Calculated properties

Task: estimate the DFT (PBEsol) result for Ta3MgC (Pm-3m).
Answer: lowest Γ-point phonon frequency excluding acoustic modes (imaginary reported as negative) 97.19 cm-1

Q: What does rVV10 give for SiSeS (P2/m)?
A: The lowest Γ-point phonon frequency excluding acoustic modes (imaginary reported as negative) is 114.6 cm-1.